| compound | space group | system | functional | remark | highest optical phonon frequency at Γ [cm-1] |
|---|---|---|---|---|---|
| hexagonal lithium sodium copper selenide LiNa<sub>2</sub>CuSe<sub>2</sub> | No. 187 | (0001) in-plane biaxial strain of +1% | DFT-PBEsol | without LO-TO splitting | 445 |